Computed values

formula; symmetry; system; functional; remark; result
LaPdSi; P213; -; GGA-PBEsol; -; density of states within about 0.4 eV of the Fermi level 0.563 states/eV per atom
Ti3NbMn4; Pmmm; Cd dopant on a Mn site (Cd_Mn) (next to 4 Nb and 4 Ti), 12.5% Cd doping; r²SCAN; -; "density of states within about 0.4 eV of the Fermi level 0.722 states/eV per atom; spin polarisation near the Fermi level -45.26 %; largest spin moment on one atom 1.425 μB"
A15 Nb3Al; -; Pd dopant on an Al site (Pd_Al), on 1 of 16 sublattice sites; AM05; -; density of states within about 0.4 eV of the Fermi level 1.222 states/eV per atom
Ti2InGa; P4/mmm; W substituting for Ti, 1 in 16; optB88-vdW; -; density of states within about 0.4 eV of the Fermi level 0.696 states/eV per atom
CsCl-type VRu; -; -; MS2; -; density of states within about 0.4 eV of the Fermi level 1.479 states/eV per atom
SrAg2InGa; Imm2; neutral Ag-on-In antisite (Ag_In), simulation box of 25 atoms; HSEsol; -; density of states within about 0.4 eV of the Fermi level 0.401 states/eV per atom
Ir3Rh3Al8; Pm; -; r2SCAN+rVV10; -; density of states within about 0.4 eV of the Fermi level 0.387 states/eV per atom
θ-Al2Cu; I4/mcm; Ta dopant on a Cu site (Ta_Cu), 25% Ta doping; WC; -; density of states within about 0.4 eV of the Fermi level 0.404 states/eV per atom
Ni6Sn7Bi; Pm; Pb dopant on a Sn site (Pb_Sn) (site 5 of 7), on 1 of 14 sublattice sites; HSE; -; density of states within about 0.4 eV of the Fermi level 0.317 states/eV per atom
Ta7MoSi4; Imma; far configuration; r²SCAN; -; "density of states within about 0.4 eV of the Fermi level 0.581 states/eV per atom; interaction energy of the pair (negative for attraction) 0.001 eV"
SnPtS2Te2; Imm2; Bi substituting for Te (next to 2 Pt and 1 Sn), 1 in 8; r2SCAN+rVV10; -; density of states within about 0.4 eV of the Fermi level 0.242 states/eV per atom
TaPdNiTe3; -; neutral Pd-on-Ni antisite in a sheet, 36-atom cell; r²SCAN; doubtful; density of states within about 0.4 eV of the Fermi level 0.406 states/eV per atom
Zr3Ti2N5; C2/m; -; r²SCAN; -; density of states within about 0.4 eV of the Fermi level 0.373 states/eV per atom
Zr4PtGa; I422; Hf substituting for Zr, 1 in 16; HSE; doubtful: the cells may differ in a second way, such as a distortion that only some of them made, so their differences needn't come from the stated change; density of states within about 0.4 eV of the Fermi level 0.745 states/eV per atom
HfPd6In; P4/mmm; neutral In-on-Pd antisite (In_Pd) (next to 4 In and 8 Pd), simulation box of 32 atoms; SOGGA; -; density of states within about 0.4 eV of the Fermi level 0.206 states/eV per atom
Pd3Au2AgSn6; C2/m; Ga dopant on a Sn site (Ga_Sn) (next to 2 Ag, 1 Au and 3 Pd), on 1 of 18 sublattice sites; HSE; -; density of states within about 0.4 eV of the Fermi level 0.283 states/eV per atom
La5P4S; C2/m; -; GGA-PBEsol; -; density of states within about 0.4 eV of the Fermi level 0.237 states/eV per atom
Y3Ir2In4; P-6; -; MS-B86bl; -; density of states within about 0.4 eV of the Fermi level 0.564 states/eV per atom
MgLaYAg; P4mm; Zn substituting for Mg, 1 in 8; r²SCAN; -; density of states within about 0.4 eV of the Fermi level 0.919 states/eV per atom
HgSbAs; P3m1; Si dopant on a Sb site (Si_Sb), on 1 of 9 sublattice sites; HSE; doubtful; density of states within about 0.4 eV of the Fermi level 0.232 states/eV per atom
La4GeBiTe2; P2/m; Sb substituting for Bi, 1 in 4; r2SCAN+SOC; -; density of states within about 0.4 eV of the Fermi level 0.337 states/eV per atom
Nb2Mo3Se10; Cm; -; BEEF-vdW; -; density of states within about 0.4 eV of the Fermi level 0.324 states/eV per atom
BaLaNiO4; Cmcm; -; GGA-PBEsol; doubtful: the average over energy may be far from the value at the Fermi level itself, and can even change the other way; density of states within about 0.4 eV of the Fermi level 0.196 states/eV per atom
Ir5In3; Cmmm; neutral vacant Ir site (Va_Ir) (site 2 of 3), simulation box of 32 atoms; GGA-PBEsol; -; density of states within about 0.4 eV of the Fermi level 0.905 states/eV per atom